DFT results

When the point defect P_{Ga} in zinc-blende GaAs (charge +1, spin 1/2, about C3v symmetry, nucleus: P with 4 As at 2.42 to 2.46 Å, part of the defect, 2.46 Å from the atom with the most spin) is calculated with HSE06 (remark: the isotropic part lacks core polarization), the ³¹P Fermi contact hyperfine constant is 2914 MHz and the ³¹P dipolar HFC A_dip (A∥ = A_iso + 2A_dip) is 11.8 MHz.

We ran PBEsol on HSE06 geometries on interstitial P in zinc-blende GaP (space group F-43m) (charge 0, spin 1/2, about Cs symmetry, nucleus: P with 1 P at 2.10 Å and 1 Ga at 2.24 Å, part of the defect and with the most spin) (remark: the isotropic part lacks core polarization; in a test radical the isotropic part was over 25% off the all-electron value) and found that its ³¹P Fermi contact hyperfine constant is 73.6 MHz and its ³¹P dipolar HFC A_dip (A∥ = A_iso + 2A_dip) is 167 MHz.

When P on O's site in InGaZnO4 (space group P2/m) (Ga and Zn ordered in rows, charge +2, spin 1/2, on the O site with 2 Ga and 2 Zn at a mean 2.03 Å, about C1 symmetry, nucleus: P with 1 O at 1.61 Å, 1 Zn at 2.30 Å and 2 Ga at 2.32 Å, part of the defect and with the most spin) is calculated with DD-PBE0 on HSE06 geometries (remark: this charge is never the stable one; the isotropic part lacks core polarization), the ³¹P Fermi contact hyperfine constant is 105 MHz and the ³¹P dipolar HFC A_dip (A∥ = A_iso + 2A_dip) is 209 MHz.

When the As_{Si}-P_{Si} associate in low quartz (SiO2) (charge -1, spin 1/2, about C1 symmetry, nucleus: P with 4 O at 1.45 to 1.57 Å, part of the defect, 3.87 Å from the atom with the most spin) is calculated with PBEsol on HSE06 geometries (remark: this charge is never the stable one; the isotropic part lacks core polarization; in a test radical the isotropic part was over 25% off the all-electron value), the ³¹P Fermi contact hyperfine constant is 30.2 MHz and the ³¹P dipolar HFC A_dip (A∥ = A_iso + 2A_dip) is 2.62 MHz.

When the point defect P_{N} in wurtzite AlN (space group #186) (charge +3, spin 1/2, about C1 symmetry, nucleus: P with 1 N at 1.78 Å and 4 Al at 2.22 to 2.51 Å, part of the defect and with the most spin) is calculated with r2SCAN on HSE06 geometries (remark: a lower, rearranged state exists; the isotropic part lacks core polarization), the ³¹P Fermi contact hyperfine constant is 172 MHz and the ³¹P dipolar HFC A_dip (A∥ = A_iso + 2A_dip) is 205 MHz.

When the Va_{In}-Va_{P} associate in zinc-blende InP (charge -1, spin 1/2, about C3v symmetry, nucleus: P with 4 In at 2.53 to 2.58 Å, 2.53 Å from the atom with the most spin, mean of 3 alike) is calculated with HSE06 (remark: this charge is never the stable one; the isotropic part lacks core polarization), the ³¹P Fermi contact hyperfine constant is 32.5 MHz and the ³¹P dipolar HFC A_dip (A∥ = A_iso + 2A_dip) is 10.1 MHz.

We ran r2SCAN on HSE06 geometries on P on Si's site in beta-Si3N4 (space group P63/m) (charge -2, spin 1/2, about C1 symmetry, nucleus: P with 2 N at 1.73 to 1.76 Å, part of the defect and with the most spin) (remark: this charge is never the stable one; the isotropic part lacks core polarization) and found that its ³¹P Fermi contact hyperfine constant is 444 MHz and its ³¹P dipolar HFC A_dip (A∥ = A_iso + 2A_dip) is 256 MHz.

We ran PBEsol on HSE06 geometries on the point defect P_{Si} in Si2N2O (space group #36) (charge 0, spin 1/2, about C1 symmetry, nucleus: P with 1 O at 1.69 Å and 3 N at 1.70 to 1.81 Å, part of the defect and with the most spin) (remark: this charge is never the stable one; the isotropic part lacks core polarization; in a test radical the isotropic part was over 25% off the all-electron value) and found that its ³¹P Fermi contact hyperfine constant is 3117 MHz and its ³¹P dipolar HFC A_dip (A∥ = A_iso + 2A_dip) is 105 MHz.

When the O_{C}-P_{Si} associate in 4H-SiC (4H polytype, charge +2, spin 1/2, on the hexagonal site of C and the quasi-cubic site of Si, about Cs symmetry, nucleus: P with 3 C at 1.78 to 1.79 Å, part of the defect and with the most spin) is calculated with r2SCAN on HSE06 geometries (remark: the isotropic part lacks core polarization), the ³¹P Fermi contact hyperfine constant is 961 MHz and the ³¹P dipolar HFC A_dip (A∥ = A_iso + 2A_dip) is 216 MHz.

When the point defect P_{Hf} in monoclinic HfO2 (charge 0, spin 1/2, about C1 symmetry, nucleus: P with 3 O at 1.57 to 1.59 Å, part of the defect and with the most spin) is calculated with HSE06 (remark: this charge is never the stable one; the isotropic part lacks core polarization), the ³¹P Fermi contact hyperfine constant is 3397 MHz and the ³¹P dipolar HFC A_dip (A∥ = A_iso + 2A_dip) is 191 MHz.

We ran DD-PBE0 on HSE06 geometries on the point defect P_{O} in beta-Ga2O3 (space group #12) (charge 0, spin 1/2, on the O site with 3 Ga at a mean 1.91 Å, about Cs symmetry, nucleus: P with 3 Ga at 2.20 to 2.28 Å, part of the defect and with the most spin) (remark: this charge is never the stable one; the isotropic part lacks core polarization) and found that its ³¹P Fermi contact hyperfine constant is 364 MHz and its ³¹P dipolar HFC A_dip (A∥ = A_iso + 2A_dip) is 249 MHz.

When the point defect P_{Si} in zircon-type HfSiO4 (charge 0, spin 1/2, about C2 symmetry, nucleus: P with 4 O at 1.60 to 1.68 Å, part of the defect and with the most spin) is calculated with PBEsol on HSE06 geometries (remark: this charge is never the stable one; the isotropic part lacks core polarization; in a test radical the isotropic part was over 25% off the all-electron value), the ³¹P Fermi contact hyperfine constant is 2757 MHz and the ³¹P dipolar HFC A_dip (A∥ = A_iso + 2A_dip) is 111 MHz.